Simulation summary

hydroxylated bixbyite Y2O3(111) (3.1 bridging OH per nm²) with adsorbed GeH4, coverage 0.52 per nm², intact by r2SCAN+rVV10 => length of the shortest adsorbate-to-surface H-Y bond 2.73 angstrom, maximum adsorption-induced Ge–H bond length change 0.006 angstrom